* Cu5PtMg6 (Cmmm): r2SCAN N(EF) 0.30 per eV per atom
* Y3Ni7B2 (P63/mmc): r2SCAN N(EF) 0.49 per eV per atom
* Mn2SnS4 (P2/m): r2SCAN N(EF) 0.20 per eV per atom
* AlAgAu2 (Imm2): r2SCAN N(EF) 0.22 per eV per atom